First-principles data

crystal & symmetry & system & theory & remark & result & expt. \\
\hline
indium gallium aluminum antimonide (In$_{3}$GaAl$_{2}$Sb$_{6}$) & No. 115 & - & PBE & - & length of lattice vector a 4.546 angstrom; unit cell dimension c 19.29 angstrom & - \\
rock-salt ThN & No. 225 & (001) facet, 7.7 Å thick film & r2SCAN & - & work function 2.19 eV & ThN (Fm-3m): work function = 3.1 eV \\
Au-Ni-Pd-Sn compound AuNiPdSn & No. 156 & (11-20) facet, 6.0 Å thick film & r2SCAN & doubtful: the cells may differ in a second way, such as a distortion that only some of them made, so their differences needn't come from the stated change & work function 4.62 eV & - \\
alpha-NaS & P-62m & - & PET-MAD-S 1.6 (machine-learned potential) & - & ΔH$_{f}$ -1.03 eV atom⁻¹ & formation enthalpy = -201.3 kJ/mol (298 K) \\
B$_{4}$N$_{3}$P & No. 156 & (11-20) facet, 4.0 Å thick film & PBEsol & - & computed energy band gap 0.15 eV & - \\
Ca$_{3}$SiO & No. 74 & neutral oxygen self-interstitial (O$_\text{i}$), 30-site supercell & PBEsol & - & maximum host-atom displacement Δr$_{max}$ 0.615 angstrom & - \\
Ag & - & (001) facet, 8.1 Å thick film & vdW-DF & - & surface energy 0.82 J m-2 & Ag (Fm-3m): mean surface energy = 1.14 J/m² \\
rock-salt HfC & - & - & PBE & - & D(E) averaged from about 0.4 eV below to about 0.4 eV above E$_{F}$ 0.142 states/eV per atom & - \\